crystal	symmetry	case	functional	remark	result
ordered TiSi0.5Ge0.5	Pmmm, No. 47	+4.5% [001]/[100] shear strain	LDA	-	density of states within about 0.2 eV of the Fermi level 0.584 states/eV per atom; mean Fermi velocity 3.710 10⁵ m/s; energy relative to the unstrained cell 5.515 meV/atom; shear stress 2.683 GPa
PtPd3Ge2	P-6m2, No. 187	in the unit cell of PtNi3Ge2	N12	-	density of states within about 0.2 eV of the Fermi level 0.368 states/eV per atom
Sr2FeIr4Ge3	P-4m2, No. 115	-0.75% [110] uniaxial strain	PBEsol	-	density of states within about 0.2 eV of the Fermi level 0.585 states/eV per atom; spin polarisation near the Fermi level -33.80 %; largest spin moment on one atom 2.742 μB; energy relative to the unstrained cell 0.509 meV/atom; uniaxial stress, positive in tension -1.152 GPa
AlB2-type ZrB2	P6/mmm	-3% uniaxial strain along [1-100]	HSEsol	-	density of states within about 0.2 eV of the Fermi level 0.077 states/eV per atom; energy relative to the unstrained cell 17.86 meV/atom; uniaxial stress, positive in tension -19.36 GPa
Ba2Zn7Ge	P-4m2, No. 115	-	PBEsol	-	density of states within about 0.2 eV of the Fermi level 0.704 states/eV per atom
Ti4AlC2Te	P-6m2, No. 187	-	WC	-	density of states within about 0.2 eV of the Fermi level 0.323 states/eV per atom
InTe2	P-3m1, No. 164	-	r2SCAN+D3(BJ)	-	density of states within about 0.2 eV of the Fermi level 0.535 states/eV per atom; mean Fermi velocity 7.789 10⁵ m/s; energy relative to the Cmcm structure 49.56 meV/atom
Pd4Ag5	Immm, No. 71	+3% biaxial strain in (100), no Poisson relaxation	PBEsol	-	density of states within about 0.2 eV of the Fermi level 0.504 states/eV per atom; energy relative to the unstrained cell 27.44 meV/atom; mean in-plane stress, positive in tension 8.539 GPa
Lu2C	R-3m, No. 166	in the unit cell of Y2C	MS0	-	density of states within about 0.2 eV of the Fermi level 0.606 states/eV per atom; mean Fermi velocity 2.165 10⁵ m/s
Co2AuAl4	Imm2, No. 44	-	PBEsol	-	density of states within about 0.2 eV of the Fermi level 0.514 states/eV per atom; shear modulus (Hill average) 47.80 GPa; Young's modulus (Hill average) 129.1 GPa; Poisson's ratio (Hill average) 0.350; longitudinal speed of sound in a polycrystal 5.285 km/s; transverse speed of sound in a polycrystal 2.536 km/s
Ir5Ni	P4/mmm, No. 123	-	PBEsol	-	density of states within about 0.2 eV of the Fermi level 1.050 states/eV per atom
BaIrPb	P4/nmm, No. 129	-	HSEsol	-	density of states within about 0.2 eV of the Fermi level 0.496 states/eV per atom
La4Rh2Cu3Au	Cm	+2% biaxial strain in the (001) plane, other dimensions held	PBEsol	-	density of states within about 0.2 eV of the Fermi level 0.636 states/eV per atom; energy relative to the unstrained cell 7.819 meV/atom; mean in-plane stress, positive in tension 2.890 GPa
Ta4RhNi	I422	on the lattice of Ta4RhSn	LDA	-	density of states within about 0.2 eV of the Fermi level 0.962 states/eV per atom
TaMo2	Fd-3m, No. 227	-	SCAN	-	density of states within about 0.2 eV of the Fermi level 0.982 states/eV per atom
ScCr2Ge2	I4/mmm, No. 139	(001)-plane biaxial strain: -1%	r2SCAN	-	density of states within about 0.2 eV of the Fermi level 0.392 states/eV per atom; largest spin moment on one atom 3.070 μB; energy relative to the unstrained cell 1.861 meV/atom; mean in-plane stress, positive in tension -1.807 GPa
In3AlP4	R-3m	+1.5% uniaxial strain along [0001]	HSE06	doubtful	density of states within about 0.2 eV of the Fermi level 0.322 states/eV per atom
VMo3	Fm-3m, No. 225	external pressure of 7.5 GPa	TPSS	-	density of states within about 0.2 eV of the Fermi level 0.532 states/eV per atom; mean Fermi velocity 6.530 10⁵ m/s
Cs2WBr4I2	I4/mmm, No. 139	-	vdW-DF-C09	doubtful: a missing or small moment may come from starting with too little spin, or none	density of states within about 0.2 eV of the Fermi level 1.296 states/eV per atom
MgYRh2Ga2	P-3m1, No. 164	-	MS0	-	density of states within about 0.2 eV of the Fermi level 0.317 states/eV per atom
CdSnGePAs	P1, No. 1	-	PBEsol	-	density of states within about 0.2 eV of the Fermi level 0.099 states/eV per atom; shear modulus (Hill average) 25.48 GPa; Young's modulus (Hill average) 66.79 GPa; Poisson's ratio (Hill average) 0.311; longitudinal speed of sound in a polycrystal 4.007 km/s; transverse speed of sound in a polycrystal 2.100 km/s
EuMgAl3	I-4m2, No. 119	-	r2SCAN	-	density of states within about 0.2 eV of the Fermi level 0.649 states/eV per atom; spin polarisation near the Fermi level 61.68 %; shear modulus (Hill average) 42.12 GPa; Young's modulus (Hill average) 100.9 GPa; elastic constant C11 94.57 GPa; elastic constant C12 33.83 GPa
CuInNiSn2	P3m1	-	HSE06	-	density of states within about 0.2 eV of the Fermi level 0.306 states/eV per atom
Zr2Nb2C3	C2/m, No. 12	-	HSE06	-	density of states within about 0.2 eV of the Fermi level 0.249 states/eV per atom